DFT results

monoclinic Ce6CoBi2 in P21/c, no. 14 was studied in r2SCAN meta-GGA, where its ρ equals 7.52 g/cc, its cohesive energy (E_coh) equals 4.17 eV per atom and its electronic density of states at the Fermi level N(EF) equals 0.83 per eV per atom.
Within HSE06 hybrid DFT, Tl4InBr5 in R-3m is found to have a calculated min. direct gap of 2.13 eV.
LiPdCrF6 in P42nm was studied in r²SCAN+U, where its maximum local moment m_max equals 2.39 μ_B, its Js equals 0.11 T and its energy gain of the FM state over the most stable alternative spin configuration equals -29.6 meV per magnetic atom.
tetragonal CuZn2AlTe4 in I-42m, no. 121 was studied in r2SCAN meta-GGA, where its formation energy with respect to competing phases equals 0 meV per atom.
Within HSE06 hybrid DFT, K2Cr2HAsO10 in P31 is found to have a calculated energy gap of 4.40 eV.
Within r2SCAN meta-GGA, tetragonal PdPtBe2 in I4/mmm, no. 139 is found to have a V/N of 11.2 Å³/atom.
TiFeCo2 in Fm-3m was studied in GGA-PBE, where its ρ equals 7.45 g/cc, its formation energy with respect to competing phases equals 20 meV per atom, its cohesive energy (E_coh) equals 5.29 eV per atom and its electronic density of states at the Fermi level N(EF) equals 0.73 per eV per atom.
Within r²SCAN+rVV10, cubic Li4CaS3 in P-43m, no. 215 is found to have a ρ of 1.58 g/cc, a formation energy with respect to competing phases of 459 meV per atom and a cohesive energy (E_coh) of 3.54 eV per atom.